First-principles data

| formula | space group | system | functional | remark | surface energy [J/m²] | experiment |
|---|---|---|---|---|---|---|
| HfTiO4 | P21212 | (010) surface, 10.1 Å film | RPBE | doubtful: it includes the strain energy of another functional's geometry | 0.99 | - |
| PbSnSSe | R3m, #160 | (11-20) face, 8.4 Å film | LDA | doubtful: it includes the strain energy of another functional's geometry | 0.49 | - |
| FeB-type TiSi | - | (010) face, 7.2 Å film | PET-OMAD-S (machine-learned potential) | - | 2.15 | - |
| GeSc2SeTe3 | Imm2, #44 | (010) face, 5.9 Å film | PET-OMAD-S (machine-learned potential) | - | 0.25 | - |
| CsRb | Pm-3m, #221 | (110) face, 20.3 Å film | PBE | - | 0.07 | - |
| TaNbCN | P3m1, #156 | (11-20) face, 9.0 Å film | LDA | doubtful: it includes the strain energy of another functional's geometry | 3.63 | - |
| SnSiC2 | P3m1 | (11-20) surface, 5.0 Å film | PET-OMat-S (machine-learned potential) | - | 1.73 | - |
| corundum-type In2O3 | R-3c | (0001) surface, 12.1 Å film | PBEsol | - | 1.22 | - |
| orthorhombic tridymite (SiO2) | C2221, #20 | (110) face, 4.4 Å film | LDA | doubtful: it includes the strain energy of another functional's geometry | 0.65 | SiO2 (phase not stated): mean surface energy = 0.287 J/m² |
| TaNi3 | Pmmn | (100) surface, 4.2 Å film | vdW-DF-cx | doubtful: it includes the strain energy of another functional's geometry | 2.98 | - |
| rock-salt ScN | Fm-3m | (001) surface, 11.2 Å film | LDA | doubtful: it includes the strain energy of another functional's geometry | 1.53 | - |
| TiWRh2 | P4/mmm, #123 | (110) face, 5.9 Å film | PBEsol | - | 2.84 | - |
| MgTiN2 | Pnma, #62 | (001) face, 10.7 Å film | MACE-MPA-0+D3(BJ) (machine-learned potential) | - | 2.12 | - |
| Li2AuGa | F-43m, #216 | (110) face, 8.7 Å film | r2SCAN+D3(BJ) | doubtful: it includes the strain energy of another functional's geometry | 1.12 | - |
| Ca2Si2As3Br3 | Cm, #8 | (010) face, 4.1 Å film | PBEsol | - | 0.27 | - |
| TiGeO4 | Cmmm, #65 | (010) face, 9.6 Å film | rigid-ion Morse (force field) | - | 1.77 | - |
| Fe | Fm-3m | (001) surface, 10.2 Å film | PBEsol | doubtful | 3.09 | Fe (phase not stated): mean surface energy = 2.08 J/m² (at melting point) |
| TaMo3N4 | P-3m1 | (10-10) surface, 9.9 Å film | PBEsol | - | 2.32 | - |
| SrPbZrTiO6 | I-4, #82 | (100) face, 8.6 Å film | r2SCAN | - | 1.17 | - |
| NiCu2 | Fm-3m, #225 | (111) face, 9.5 Å film | vdW-DF-cx | doubtful: it includes the strain energy of another functional's geometry | 1.35 | - |
| half-Heusler TiCoSb | - | (110) face, 6.2 Å film | PBE | - | 1.76 | - |
| WC-type NbN | - | (11-20) face, 5.9 Å film | PET-MAD-S 1.6 (machine-learned potential) | - | 3.24 | - |
| ZnSiN2 | P3m1 | (11-20) surface, 6.2 Å film | PBE | - | 0.98 | - |
| Sc5InN6 | Cmmm, #65 | (010) face, 6.8 Å film | PET-MAD-S 1.6 (machine-learned potential) | - | 1.43 | - |
| CaMoO4 | I41/a, #88 | (001) face, 8.3 Å film | PET-OMat-S (machine-learned potential) | - | 0.38 | - |
| Ca3CdO4 | P4/mmm, #123 | (110) face, 7.1 Å film | r2SCAN | doubtful: it includes the strain energy of another functional's geometry | 0.76 | - |
| Pt2GeSi | P21/m, #11 | (010) face, 5.5 Å film | PET-MAD-S 1.6 (machine-learned potential) | - | 1.40 | - |
| ZrTiSi2 | P21/m | (010) surface, 7.4 Å film | PBE | doubtful: it includes the strain energy of another functional's geometry | 1.85 | - |
| KFe2As2 | I4/mmm, #139 | (101) face, 3.6 Å film | PBEsol | - | 1.02 | - |
| Ge3SSeTe | Cm | (010) surface, 6.0 Å film | LAK | doubtful: it includes the strain energy of another functional's geometry | 0.28 | - |
| HfNb3N4 | Imm2, #44 | (100) face, 4.5 Å film | PET-OMat-S (machine-learned potential) | - | 2.14 | - |
| Mn2NiZn | P4/mmm, #123 | (110) face, 4.1 Å film | PBEsol | doubtful: it includes the strain energy of another functional's geometry | 1.80 | - |